DFT results

Q: What does DD-PBE0 on HSE06 geometries give for a Li-on-Ga substitution next to a Sc-on-Ga substitution (Li(Ga)–Sc(Ga)) in α-GaN (charge -1, spin 1/2, about C1 symmetry, nucleus: Sc with 4 N at 1.99 to 2.11 Å, part of the defect, 4.65 Å from the atom with the most spin) (remark: not checked against measurements; the sign means little, as η is near 1)?
A: The quadrupole coupling eQVzz/h of ⁴⁵Sc is 13.6 MHz.

Q: What does r2SCAN on HSE06 geometries give for a Sc-on-Si substitution next to the F interstitial (Sc(Si)–F(i)) in 4H-SiC (4H polytype, charge -1, spin 1/2, on the quasi-cubic site of Si, about C1 symmetry, nucleus: Sc with 1 F at 2.11 Å and 4 C at 2.11 to 2.26 Å, part of the defect, 2.26 Å from the atom with the most spin) (remark: not checked against measurements; this charge is never the stable one)?
A: The quadrupole coupling eQVzz/h of ⁴⁵Sc is 17.5 MHz.

Task: estimate the PBEsol on HSE06 geometries result for a N-on-O substitution next to a Sc-on-Hf substitution (N(O)–Sc(Hf)) in Hf1 O4 Zr1 (space group Pc, #7) (polar orthorhombic phase, Hf and Zr in alternate (001) planes, charge +3, spin 1/2, on the O site with 2 Hf and 1 Zr at a mean 2.11 Å, about C1 symmetry, nucleus: Sc with 6 O at 1.96 to 2.25 Å and 1 N at 2.29 Å, part of the defect, 2.29 Å from the atom with the most spin) (remark: not checked against measurements).
Answer: quadrupole coupling eQVzz/h of ⁴⁵Sc -31.3 MHz